Formula, Case, Method, Length of the As–Cl bond [angstrom], Arsenic–hydroxide bond length [angstrom]
[AsCl(OH)2] in aqueous solution, "trigonal pyramidal, singlet", B3LYP-D4/C-PCM with no outer waters, 2.306, 1.795